First-principles data

Task: estimate the r2SCAN+rVV10 result for the band of the Si-O stretch of OH bonded to Si (mixed with the motion of the slab's own bonds; the higher in wavenumber of 2 such; 2 modes per cell) at the reacting site after the step O-SiMe3* + SiH2Cl2 → O-SiH2Cl* + SiMe3Cl (earlier: SiMe3(NMe2) binds at O-H and loses NMe2 as HNMe2) on α-cristobalite SiO2(101) surface with 4.9 single silanol groups per nm² (1.6 nm² per periodic cell) (remark: such values missed their lab check in r2SCAN+rVV10; the product may have lower forms).
Answer: intensity-weighted mean harmonic frequency 958 1/cm and harmonic wavenumber with deuterium substituted for hydrogen 931 1/cm

Task: estimate the rev-vdW-DF2 result for the band of the O-H stretch of hydrogen-bonded OH bonded to Ga and In (one mode per cell) at the reacting site after the step O-AlCl2* + H2O → O-AlCl(OH)* + HCl (earlier: AlCl3 monomer binds at O-H and loses Cl as HCl) on a-InGaZnO4 terminated by OH at an areal density of 6.9 nm⁻² (1.2 nm² per periodic cell) (remark: such values missed their lab check in r2SCAN+rVV10; one small patch, and a learned potential made the glass; the product may have lower forms).
Answer: harm. freq. 3107 1/cm